First-principles data

| Formula | Space group | Case | Theory | Mean nearest-neighbour distance [Å] | Height difference between the highest and lowest nuclei in the film [Å] | Minimum interatomic distance [Å] |
|---|---|---|---|---|---|---|
| Hg₂Zn₃Se₂Te₃ (112̄0) | R3m | film 4.3 angstroms in thickness | HSE06 hybrid DFT | 2.513 | 2.647 | 2.408 |